Calculated properties

Q: What does PET-MAD-S 1.6+D3(BJ) (machine-learned potential) give for LiCdCl3 in C2/m (remark: without LO-TO splitting)?
A: The highest phonon wavenumber at q = 0 (without LO–TO splitting) is 336 1/cm.

Q: What does TASK give for KInBr3 in R3 (constrained to the KInCl3 lattice)?
A: The theoretical lowest direct bandgap is 2.181 eV.

Q: What does LDA give for TiPt2SSe5 in Cm (remark: doubtful: it includes the strain energy of another functional's geometry)?
A: The ΔE_f is -0.61 eV/atom.

Q: What does r2SCAN give for TiVWCo9 in R3m ((11-20) in-plane biaxial strain of -2.4%)?
A: The length of lattice vector a is 4.937 Å, the cell length c is 17.79 Å, the D_calc is 10.57 g/cm^3, the average distance from each atom to its closest neighbor is 2.403 Å, the shortest W–neighbor distance in the first coordination shell is 2.460 Å and the longest W–neighbour distance in the first coordination sphere is 2.549 Å.